Calculated properties

* hexagonal BaMg6Zn4 (P-6m2, No. 187), (10-10) surface plane: RPBE (remark: on the Ba side of (10−10), C next to Ba, H to Ba, Mg and Zn) RPBE dissociative adsorption energy of CH4 (adjacent fragments) 0.68 eV
* orthorhombic Y3Ni2Al9 (Immm, No. 71): r2SCAN meta-GGA mean formation energy of a set of vacancies 1.34 eV